Computed values

compound, theory, remark, result
interstitial H in amorphous Sn-Zn oxide (Sn:Zn = 2:1), HSE06, a learned potential made the glass; not checked against measurements, "standard deviation across sites of the minimum activation energy for a single proton jump to another O, in the +1 charge state 0.16 eV"
oxygen vacancy in amorphous InGaZnO₄ (cooling rate 3 K/ps), DD-PBE0, a learned potential made the glass; not checked against measurements; in r2SCAN it would probably ionise first at most sites; a larger cell would probably lower r2SCAN's barrier at most sites, "σ over sites of the lowest single-hop barrier for vacancy migration, charge 0 0.44 eV"